r²SCAN+rVV10 predicts that isolated Rh atom on substrate-free 1T-ZrS<sub>2</sub> single layer with a cross-layer S vacancy pair on nearest-neighbour top and bottom sites (at the saddle point for penetration through the sheet) (remark: the spin state depends on the k-mesh) has a Hirshfeld spin moment of Rh of 0.22 μB and a M<sub>tot</sub> of 3 μB.